ωB97X-D3(BJ) predicts that the transition state for conversion of PtF6 and CH3CH2OH into Pt(CH3CH2O)F5 and HF by homogeneous vapor-phase protonolysis (step 1 of 2 on the triplet surface) has a d(H–F) for the bond formed by the reaction of 0.95 angstrom and a Mayer bond index of the H-F bond that the reaction creates of 0.89. ωB97X-D3(BJ) predicts that the transition state for conversion of MoF5 and N2H4 into Mo(NH2NH)F4 and HF by homogeneous vapor-phase protonolysis (reaction path with spin multiplicity 2) has a r_H–F (forming bond) of 1.13 angstrom and a BO_Mayer(H–F) of the forming bond of 0.54. ωB97X-D3(BJ) gives the encounter complex in the gas-phase protolytic reaction of Rh(NH2)3F3 with NH3 yielding Rh(NH2)4F2 and HF (doublet state) (remark: spin-contaminated) a d(H–F) for the bond formed by the reaction of 2.04 angstrom and a Mayer bond index of the H-F bond that the reaction creates of 0.05.